Simulation summary

Formula & Space group & Method & Rate of change of the band gap with pressure [meV/GPa] & Calculated band-gap deformation potential dE_g/d ln V [eV] & Calculated derivative of the smallest direct gap with respect to ln V [eV] & Incompressibility K [GPa] \\
\hline
C₇H₉ClN₄O₂ & P1̄ & r2SCAN+rVV10 & -82.9 & 1.15 & 1.16 & 13.8 \\